La2Au3Al (Fmmm) was studied in r²SCAN, where its V/N equals 24.1 Å³ per atom. Ti5ZnIn2 (I4/mmm) was studied in r²SCAN, where its shortest Ti–Ti distance equals 2.86 angstrom, its distance between the nearest titanium and zinc atoms equals 2.86 angstrom and its shortest In–In distance equals 2.89 angstrom.